Simulation summary

r²SCAN run on BaSrAlTaO₆ in F4̄3m finished: mass density = 7.17 g/cm³, energy relative to competing phases = 11 meV per atom, crystal binding energy relative to isolated atoms = 6.57 eV atom⁻¹
LDA run on ordered ScSe₀.₂₅S₀.₇₅ in Cmmm finished: mass density = 4.28 g/cm³, energy relative to competing phases = 41 meV per atom, density of states at the Fermi level = 0.45 per eV per atom
r²SCAN+rVV10 run on Ag2CdSiTe4 in I-42m, no spin finished: mass density = 5.80 g/cm³, crystal binding energy relative to isolated atoms = 2.97 eV atom⁻¹
r²SCAN run on K₄TeO₅ in I4 finished: mass density = 3.39 g/cm³, energy relative to competing phases = -65 meV per atom, crystal binding energy relative to isolated atoms = 3.59 eV atom⁻¹
r²SCAN run on CaNi₂Ge₃ in I4/mmm finished: mass density = 6.22 g/cm³, energy relative to competing phases = 31 meV per atom, crystal binding energy relative to isolated atoms = 4.27 eV atom⁻¹, density of states at the Fermi level = 0.42 per eV per atom
r²SCAN+rVV10 run on Ge₃Sb₂O₉ in P6₃/m finished: mass density = 4.88 g/cm³, energy relative to competing phases = 54 meV per atom, crystal binding energy relative to isolated atoms = 4.79 eV atom⁻¹
r²SCAN run on Mn₈Ni₉Al₁₈Bi in C2/m finished: mass density = 5.74 g/cm³, energy relative to competing phases = 101 meV per atom, crystal binding energy relative to isolated atoms = 4.14 eV atom⁻¹, density of states at the Fermi level = 0.40 per eV per atom
GGA-PBEsol run on ordered Hf₀.₅Ti₀.₅N in R3̄m finished: mass density = 10.15 g/cm³, energy relative to competing phases = 37 meV per atom, density of states at the Fermi level = 0.39 per eV per atom
r²SCAN run on Ru₃Al₂Ge₄ in Cmcm finished: mass density = 7.91 g/cm³, energy relative to competing phases = 110 meV per atom, crystal binding energy relative to isolated atoms = 4.95 eV atom⁻¹, density of states at the Fermi level = 0.36 per eV per atom
r²SCAN run on NbW₈ in R3̄ finished: mass density = 17.92 g/cm³, energy relative to competing phases = 2 meV per atom, crystal binding energy relative to isolated atoms = 7.83 eV atom⁻¹, density of states at the Fermi level = 0.36 per eV per atom
r²SCAN run on Cd₃BeSe₄ in I4̄2m finished: mass density = 5.43 g/cm³, energy relative to competing phases = 24 meV per atom, crystal binding energy relative to isolated atoms = 2.93 eV atom⁻¹
vdW-DF-cx run on Ba₂RhCu in P6₃/mmc finished: mass density = 5.50 g/cm³, energy relative to competing phases = -38 meV per atom, density of states at the Fermi level = 0.31 per eV per atom
r²SCAN run on Sr₆Cd₅ in I4/mmm finished: mass density = 4.69 g/cm³, energy relative to competing phases = 0 meV per atom, crystal binding energy relative to isolated atoms = 1.78 eV atom⁻¹, density of states at the Fermi level = 0.72 per eV per atom
r²SCAN run on Tm4Ir7Ge6 in Im-3m finished: mass density = 14.33 g/cm³, energy relative to competing phases = -124 meV per atom, density of states at the Fermi level = 0.29 per eV per atom
r²SCAN+rVV10 run on In15WSe16S8 in Cm finished: mass density = 4.35 g/cm³, crystal binding energy relative to isolated atoms = 3.44 eV atom⁻¹
r²SCANh run on Ag₇Cd₅Si₄S₁₆ in P1, no spin finished: mass density = 4.45 g/cm³
r²SCAN run on Th in Fm3̄m, no spin finished: mass density = 12.04 g/cm³, crystal binding energy relative to isolated atoms = 5.94 eV atom⁻¹, density of states at the Fermi level = 1.155 per eV per atom; vs observed: Th (Fm-3m): cohesive energy = 5.93 eV per atom; Th (α, fcc, Fm-3m): density = 11.724 g/cm³ (298 K, X-ray diffraction)
r²SCAN run on TaBeZn in Imma finished: mass density = 10.87 g/cm³, energy relative to competing phases = 36 meV per atom, crystal binding energy relative to isolated atoms = 4.58 eV atom⁻¹, density of states at the Fermi level = 0.35 per eV per atom
r²SCAN run on La₃Ni₂Ga₃ in Cmcm finished: mass density = 6.97 g/cm³, energy relative to competing phases = 63 meV per atom, crystal binding energy relative to isolated atoms = 4.27 eV atom⁻¹, density of states at the Fermi level = 0.74 per eV per atom
r²SCAN run on Ac₆OsO₁₂ in R3̄ finished: mass density = 8.66 g/cm³, energy relative to competing phases = 12 meV per atom, crystal binding energy relative to isolated atoms = 6.47 eV atom⁻¹
r²SCAN run on W₃₁Cd in Fm3̄m finished: mass density = 18.86 g/cm³, energy relative to competing phases = 76 meV per atom, crystal binding energy relative to isolated atoms = 7.68 eV atom⁻¹, density of states at the Fermi level = 0.42 per eV per atom
r²SCAN run on Zn₁₅OsO₁₆ in P1 finished: mass density = 6.18 g/cm³, energy relative to competing phases = 133 meV per atom, crystal binding energy relative to isolated atoms = 3.81 eV atom⁻¹
r²SCAN+U run on Ni2Fe3Nb(PO4)6 in R3 finished: mass density = 3.61 g/cm³, energy relative to competing phases = 26 meV per atom
r²SCAN run on NdGaTe2 in R-3m finished: mass density = 5.88 g/cm³, energy relative to competing phases = 111 meV per atom